{"compound": "FePdTi2", "space_group": "P4/mmm", "method": "DFT-PBEsol", "E_f [eV atom⁻¹]": -0.4}